First-principles data

When Ni₂CuGa in #139 is calculated with PBEsol, the bulk elastic modulus is 193 GPa.

When the (310) face of Li₇BiS₂ in #12 is calculated with r2SCAN+rVV10, the surface formation energy is 0.40 J/m2.

When Sr₂₉La₂O₃₂ in #139 is calculated with HSE06, the theoretical band gap E_g is 4.58 eV.

When the (001) face of AcCoAl in #12 (NSP calculation) is calculated with r2SCAN, the surface formation energy is 0.76 J/m2.

When RbIn4As3Te2 in P-4m2 is calculated with HSE06, the theoretical band gap E_g is 0.73 eV.

We ran r2SCAN on the (021) face of PdRuO₄ in #65 and found that its work function is 6.19 eV.

When the (210) face of CaMgSnSiP₄ in #7 is calculated with r2SCAN, the surface formation energy is 0.74 J/m2.

When NaHf₃Zr₆Al₆C₁₂Bi₂ in #166 is calculated with r2SCAN, the flatness of the crystal's equilibrium form is 6.1, the proportion of the equilibrium particle surface occupied by the dominant facet type is 77 %, the area-weighted mean surface energy from the Wulff construction is 0.65 J/m2, the E_f of a 5 nm nanoparticle is -0.579 eV atom⁻¹ and the sphericity of the equilibrium crystal shape is 0.55.